Calculated properties

* scheelite-type gadolinium arsenate: DFT-PBEsol hole effective mass m_h* harmonically averaged over directions 1.891 m₀, maximum spin magnetic moment on a single atom 6.827 μB